Computed values

Crystal & Space group & System & Method & Remark & Result \\
\hline
self-trapped holes (peroxide, charge state +2) in amorphous In-Ga-O (In:Ga = 2:1) & - & on atoms up to a few Å from a valence-band-edge O atom initially bound to Ga at 1.82 Å and to In at 2.11 and 2.25 Å, Fermi energy at the conduction band edge, with respect to the perfect film & HISS & a learned potential made the glass; not checked against measurements, and a related check on crystals missed; one site in one model & formation energy of the defect in the +2 charge state 3.74 eV \\
electron-induced dipolar dissociation of gaseous BiI$_{3}$ into I⁻ and BiI$_{2}$⁺ & - & - & PBE0-D3(BJ)//ωB97X-D3(BJ) & not checked against measurements & thermodynamic threshold (T = 0 K) 6.71 eV \\
cubic BN & F$\bar{4}$3m & point defect O$_{N}$, [defect] = 1×10²⁰ cm⁻³, q = +1, ignoring scattering from mobile carriers & HSE06 (partly with r2SCAN force constants) + T-matrix and Boltzmann transport & the same calculation in r2SCAN missed its lab check on dopants that give free carriers; the defect's scattering is probably a little low & lattice thermal conductivity at 300 K with a boundary scattering length of 20 nm 64.0 W m-1 K-1; lattice thermal conductivity at 300 K with a boundary scattering length of 100 nm 187 W m-1 K-1; lattice thermal conductivity at 300 K with a boundary scattering length of 1000 nm 448 W m-1 K-1 \\
interstitial H in amorphous In-Ga-Zn-O with an In:Ga:Zn atomic ratio of 2:2:1 & - & avg. over sites & HSE06 (relaxed in HSE06) & a learned potential made the glass; probably too shallow; leaves out levels buried in the valence band, so may be too shallow & filled Kohn-Sham level of H relative to the conduction band minimum, charge -1 -2.05 eV \\
cubic diamond (C) & - & point defect Al$_{C}$, Δμ$_{i}$ = 0 for all elements, relative to the elemental phases & HSE06 & not checked against measurements & formation energy with the Fermi level at midgap 6.38 eV; favoured charge state with the Fermi energy at the middle of the band gap -1 e; defect formation energy of the +1 charge state for E$_{F}$ at the valence band edge 7.93 eV; defect formation energy of the 0 charge state for E$_{F}$ at the valence band edge 8.09 eV; defect formation energy of the -1 charge state for E$_{F}$ at the valence band edge 9.03 eV \\
SiCl$_{3}$N(CH$_{3}$)$_{2}$ on Si-terminated hexagonal MoSi$_{2}$(10$\bar{1}$1) & - & - & rev-vdW-DF2 & - & ΔZPE of adsorption 0.02 eV; total net Bader charge summed over the adsorbate atoms -0.02 e; Δφ on adsorption at 1.07 nm² per adsorbate -0.17 eV; top harmonic vibrational frequency of the adsorbed species 3028 1/cm \\
AlN(0001) with 3/4 ML NH$_{2}$ and 1/4 ML NH$_{3}$ on the top-layer Al atoms & - & Hf(NO3)4 adsorbed, 1.00 nm² supercell & rev-vdW-DF2//r2SCAN+rVV10 & not checked against measurements; the adsorbed molecule has a nearly broken bond; the polar slab has an unscreened field & molecular E$_{ads}$, negative for exothermic adsorption -0.56 eV \\
(0001) surface of α-quartz (SiO$_{2}$) with 9.7 geminal silanol groups per nm² & - & surface O atom (bonded to H, and to C of the adsorbate; donating an H bond to O; 1.0 Å above the adsorbate-free surface's top heavy atom) beside reacted HCHO (turned into CH3O2 (with OH from the slab, on Si)), surface concentration Γ = 0.70 nm⁻² & r2SCAN ΔSCF on r2SCAN+rVV10 geometries & its lab check passed, but had no case like this; other products may be lower & O 1s binding energy (referenced to the vacuum level of the adsorbate-free surface, calibrated to one measured line) 538.50 eV; O 1s binding energy shift relative to the substrate peak 0.49 eV; O 1s XPS shift due to initial-state effects, measured from the substrate's own peak -0.11 eV; final-state (screening) contribution to the O 1s binding energy shift from the substrate line 0.60 eV \\
V_O in low-density a-InGaZnO$_{4}$ (4.75 g/cm³) & - & independent structural model 1 with 168 atoms & HSE06 + transition-state theory with r2SCAN prefactors & a learned potential made the glass; not checked against measurements & activation energy E$_{a}$ for diffusion of the defect with charge +2 between 100 and 400 °C 1.57 eV; common logarithm of the pre-exponential diffusion constant D₀ in cm² s⁻¹, charge state +2, 100 to 400 °C -1.5 \\
amorphous In-Ga-Zn oxide (In:Ga:Zn = 10:1:1) & - & O atom (bonded to 2 In and 1 Ga at 1.87 to 2.22 Å), defect-free, quenched sample 1 & r2SCAN with semicore states & such values missed their lab check; a learned potential made the glass & nuclear quadrupole coupling constant C_Q of ¹⁷O 6.59 MHz \\
InP & F-43m & in shear on (110) along [1-10], other stresses relaxed & RPBE & - & shear stress (true) at 21% applied shear strain 3.70 GPa; shear stress (true) at 24.5% applied shear strain 4.12 GPa; shear stress (true) at 28% applied shear strain 4.51 GPa; shear stress (true) at 31.5% applied shear strain 4.84 GPa; shear stress (true) at 35% applied shear strain 5.13 GPa; shear stress (true) at 38.5% applied shear strain 5.27 GPa \\
surface reaction CH$_{3}$C(CH$_{2}$)NC_ads → CH$_{2}$C(CH$_{2}$)NC_ads + H_ads on NiSi(111), Ni/Si termination & - & - & harmonic transition-state theory on RPBE//rev-vdW-DF2 & the surface itself rearranges; the barrier may be far too high, as the path may not begin at the reactant's lowest pose & log10 of the forward rate coefficient in s⁻¹ at 200 °C 0.2; log10 of the forward rate coefficient in s⁻¹ at 300 °C 2.5; log10 of the forward rate coefficient in s⁻¹ at 400 °C 4.1 \\
bare TiN(100) surface & - & MoOF4 adsorbed on a full inhibitor layer of aniline (bound by aniline → C6H6N* + ½ H2; 4.5 per nm²), 1.78 nm² supercell & transition-state theory on rev-vdW-DF2//r2SCAN+rVV10 & not checked against measurements; the adsorbed precursor is ionized, so this holds only at about one per cell; with estimated vibrations & Arrhenius E$_{des}$ for intact molecular desorption at 400 °C 0.57 eV; log10[k$_{des}$,mol (s⁻¹)] at 250 °C 10.4; log10[k$_{des}$,mol (s⁻¹)] at 400 °C 11.6; log10[k$_{des}$,mol (s⁻¹)] at 550 °C 12.4 \\
elementary step SiH$_{2}$N(CH$_{3}$)$_{2}$* + * → N(CH$_{3}$)$_{2}$* + SiH$_{2}$* on Mo(110) & - & - & rev-vdW-DF2 & not checked against measurements & reaction energy E$_{rxn}$, non-interacting separate adsorbates -0.29 eV \\
H⁻ production by DEA to gas-phase CHFBr with CFBr as the neutral fragment & - & - & PBE0-D3(BJ)//ωB97X-D3(BJ) & not checked against measurements & thermodynamic threshold (T = 0 K) 2.80 eV \\
diamond cubic Si & Fd-3m & Ge on Si's site next to interstitial C, charge -1, spin 1/2, about Cs symmetry, nucleus: C with 3 Si at 1.76 to 1.80 Å, part of the defect, 1.76 Å from the atom with the most spin & HSE06 & rough, as it's sensitive to the k-mesh & smallest-magnitude principal component of the carbon-13 HFC tensor 2.72 MHz; A(¹³C) principal value (second largest in magnitude) 3.54 MHz; largest-magnitude principal value of the ¹³C hyperfine tensor 9.02 MHz; core contribution to A$_{iso}$(¹³C) -0.94 MHz \\
aqueous cleavage of the Si-O bond of Si(CH2Cl)(OH)2-OSiH3 (a cluster model of a low-k film or a silane's monolayer) by HF with H3O⁺ & - & associative mechanism, 3 additional explicit waters, preformed etchant complex at 1 mol/L & ωB97M-V/SMD//B3LYP-D4 & this method missed its lab check; the vibrations don't confirm a saddle & G(TS4) − G(separated reactants) for Si-O cleavage at 25 °C 41.7 kJ/mol \\
rhombohedral Ba$_{2}$N & R$\bar{3}$m & relaxed using the r2SCAN functional & LAK + Boltzmann transport with a constant mean free path & the same calculation in r2SCAN missed its lab check; without dispersion, so weakly bound layers or chains may lie too far apart; so anisotropic that a polycrystal's value can lie far from the mean & ordinary Hall coefficient R$_{0}$ at 295 K in a weak field parallel to a (negative for electron-like carriers) -11.1 ×10⁻¹⁰ m³/C; R$_{H}$ (ordinary, B → 0, B ∥ c, T = 295 K, negative if electron-like) -5.54 ×10⁻¹⁰ m³/C; direction-averaged ordinary low-field Hall coefficient R$_{H}$ at 295 K (negative for electrons) -9.24 ×10⁻¹⁰ m³/C \\
a-Si$_{3}$N$_{4}$ with 4.3 NH$_{2}$/nm² and 4.3 NH/nm² & - & reaction [C5H9O2]* + Ru(EtCp)2 → EtCp* + [C5H9O2]Ru(EtCp) (Ru(EtCp)2 = bis(ethylcyclopentadienyl)ruthenium) at a full inhibitor layer of pivalic acid (bound by tBuCOOH + NH2* → C5H9O2* + NH3; 3.4 per nm²), less one molecule per cell,, 10 Pa gas pressure, 1.16 nm² cell & transition-state theory on r2SCAN+rVV10 & not checked against measurements; from a constrained structure, not a true saddle; its edge-sharing tetrahedra may be unusually reactive; one patch of a glass that a learned potential made; the slab has a lower form; with estimated vibrations & log10 of the pre-exponential factor for the reaction from the adsorbed state in s⁻¹ at 250 °C 12.9; common logarithm of the forward reaction rate coefficient (per second, from the adsorbed state) at 250 °C -47.7 \\
SiCl$_{3}$I adsorbed on δ-Ni$_{2}$Si(100) (b < a < c setting) with Ni termination & - & - & rev-vdW-DF2 & this method missed its lab check on binding energies & Gibbs free energy change on adsorption (harmonic) at 200 °C and 10 Pa 0.01 eV; Gibbs free energy change on adsorption (harmonic) at 300 °C and 10 Pa 0.27 eV; Gibbs free energy change on adsorption (harmonic) at 400 °C and 10 Pa 0.53 eV \\
rupture of the Si–N linkage upon HF$_{2}$⁻ attack on SiF$_{3}$–NHSiH$_{3}$ (a molecular model of silicon nitride) in aqueous media & - & 3 extra explicit H2O, [etchant] = 1 M, associative pathway & ωB97M-V/SMD//B3LYP-D4 & this method missed its lab check & electronic energy of the fourth transition state relative to the separated reactants (Si-N breaks and H transfer) -93.2 kJ/mol; product complex (PC) electronic energy relative to infinitely separated reactants -157.8 kJ/mol \\
rutile SnO$_{2}$ & P4$_{2}$/mnm & point defect Sr$_{Sn}$ & DD-RSH-CAM & the host's gap may be too wide & (+4/+2) level relative to the valence band maximum 0.42 eV; (+4/+2) level's depth below the conduction band minimum 3.72 eV; (+2/+1) level relative to the valence band maximum 1.54 eV; (+2/+1) level's depth below the conduction band minimum 2.61 eV; (+1/-1) level relative to the valence band maximum 1.60 eV; (+1/-1) level's depth below the conduction band minimum 2.54 eV \\
gaseous AlI3 & - & - & r2SCAN+rVV10 & - & dimerisation energy per dimer formed, with bound dimers negative -1.13 eV \\
amorphous indium-gallium oxide (1:1 In:Ga) & - & O atom (bonded to 2 In and 1 Ga at 1.90 to 2.10 Å), pristine, quenched model 1 & r2SCAN with semicore states & such values missed their lab check; a learned potential made the glass & nuclear quadrupole coupling constant C_Q of ¹⁷O 5.27 MHz \\
orthorhombic Pd$_{2}$Al & Pnma & - & rev-vdW-DF2 & counts from a falsely ferromagnetic state of an element & E$_{f}$ -0.83 eV per atom \\
pair of neutral Ge and Ba atoms in vacuum & - & lowest unrestricted SCF solution located & scalar-relativistic r2SCAN & - & total spin squared ⟨S²⟩ at an interatomic distance of 1.3 Å 0.00; total spin squared ⟨S²⟩ at an interatomic distance of 1.4 Å 0.00; total spin squared ⟨S²⟩ at an interatomic distance of 1.5 Å 0.00; total spin squared ⟨S²⟩ at an interatomic distance of 1.6 Å 0.00; total spin squared ⟨S²⟩ at an interatomic distance of 1.8 Å 0.00; total spin squared ⟨S²⟩ at an interatomic distance of 2 Å 0.00 \\
a single Ru adatom on bare NiAl(110) & - & - & r2SCAN+rVV10 & - & nearest-neighbor Ni distance at the lowest-energy site 2.36 Å; perpendicular height over the clean surface's highest atom, in the most favorable site 1.49 Å; net Bader charge at the lowest-energy adsorption site -0.92 e; Hirshfeld spin moment (absolute value) of the adsorbed atom at its global-minimum adsorption site 1.84 Bohr magnetons \\
P42/nmc-phase ZrO$_{2}$ whose cation sites are 12.5% Y and whose O sites are 3.12% vacant, the vacancies compensating the dopant & - & +2% biaxial strain relative to the polar phase's (111) plane, lowest-energy orientation for this phase, one Zr$_{28}$Y$_{4}$O$_{62}$ SQS cell & PBEsol & not checked against measurements; the tetragonal cell is distorted, and is tetragonal only on average & direction-averaged optical permittivity 5.34 \\
a shorted capacitor of tetragonal (P4mm) PbTiO3 (001) between Ni-ended NiAl(001) electrodes & - & 17 cation planes thick, ending in TiO2, CsCl-type NiAl strained to fit the film, abrupt single-domain model & r2SCAN+rVV10 & the same calculation in HSE06 missed its lab check; carriers spilled into the film in r2SCAN+rVV10, so barriers and fields reflect a pinned band edge, not the interface & electron Schottky barrier height with polarization pointing away from the interface 0.69 eV; electron Schottky barrier height with polarization pointing toward the interface -0.44 eV; hole barrier Φ$_{h}$ at the interface with negative bound polarization charge 1.29 eV; Schottky barrier for holes Φ$_{Bp}$ (P toward the contact) 2.42 eV \\
gas-phase reaction Se(NMe2)2 → SeH(NMe2) + MeN=CH2 & - & - & PBE0-D3(BJ) & not checked against measurements & ΔH_298K for the reaction 65.7 kJ/mol; entropy of reaction, ΔS$_{rxn}$ (T = 298 K, P = 1 bar) 178 J/(mol K) \\
Cu$_{2}$O(100) with 5.6 bridging OH/nm² (model of native copper oxide) & - & WCl5 adsorbed, 1.43 nm² supercell & rev-vdW-DF2//r2SCAN+rVV10 & not checked against measurements; a lower, reacted state exists; an electron probably moves on adsorption; includes a rearrangement of the surface & molecular E$_{ads}$, negative for exothermic adsorption -1.54 eV \\
the reaction SiCl(CH3)2* → SiClCH3* + CH3* on Co(0001) & - & - & harmonic transition-state theory on optB88-vdW//rev-vdW-DF2 & the same calculation in rev-vdW-DF2 missed its lab check on barriers & log10 of the forward rate coefficient in s⁻¹ at 200 °C 5.9; log10 of the forward rate coefficient in s⁻¹ at 300 °C 7.0; log10 of the forward rate coefficient in s⁻¹ at 400 °C 7.8; log10 of the site-normalized backward rate constant in s⁻¹ at unit coverages, 300 °C 7.3 \\